Within HSE06, In3AlAs2Sb2 (Cmm2) (-0.5% uniaxial strain along [010]) is found to have an atomic volume of 30.1 Å³ per atom.
Ag2Al2SSe2Te (C2) (+1% biaxial strain in the (001) plane, other dimensions held) was studied in HSE06, where its computed minimum direct energy gap equals 2.252 eV.